- γ-trititanium pentoxide: HSE mean electron mass 2.40 electron masses
- monoclinic Ga1 H1 Te1 (Cm): r²SCAN+rVV10 mean electron mass 0.42 electron masses
- CrSbS4 (C2/m): r²SCAN+rVV10 mean electron mass 1.70 electron masses
- monoclinic F4 Pd1 Tl2 (C2/m): r²SCAN mean electron mass 3.10 electron masses